## IrRh2In4, (10-11) film, about 8 Å thick (on the ordered crystal's own axes)
DFT-LDA results
density of states within about 0.2 eV of the Fermi energy: 0.645 states/eV per atom

## Ti6CuTe2 (space group P-62m), (10-10)-oriented surface, t_film = 18.3 Å
GGA-PBEsol results
density of states within about 0.2 eV of the Fermi energy: 1.212 states/eV per atom

## Y2AgSe (space group Cmcm), (110)-oriented surface, t_film = 11.7 Å
r2SCAN meta-GGA results
density of states within about 0.2 eV of the Fermi energy: 0.671 states/eV per atom

## La2Ag2O5 (space group C2/m)
GGA-PBEsol results
density of states within about 0.2 eV of the Fermi energy: 0.280 states/eV per atom
G_Hill: 40.69 GPa
Hill Young's modulus EH: 108.7 GPa
Poisson's ratio (Voigt–Reuss–Hill average): 0.336
longitudinal wave velocity of the polycrystalline aggregate: 4.810 km/s
aggregate shear-wave velocity VS: 2.389 km/s

## Au6GeBi2 (space group P-3m1), (0001) surface, 17.4 Å film
HSE03 results
density of states within about 0.2 eV of the Fermi energy: 0.310 states/eV per atom

## Hf2Al (space group I4/mcm), (100)-oriented surface, t_film = 10.1 Å
r2SCAN+rVV10+SOC results
density of states within about 0.2 eV of the Fermi energy: 0.770 states/eV per atom

## Rh4Ni (space group I4/mmm), (001) surface, 18.2 Å film
r2SCAN+rVV10 results
density of states within about 0.2 eV of the Fermi energy: 1.507 states/eV per atom

## NbCoB2 (space group Pnma), (010)-oriented surface, t_film = 7.9 Å
r2SCAN meta-GGA results
density of states within about 0.2 eV of the Fermi energy: 0.527 states/eV per atom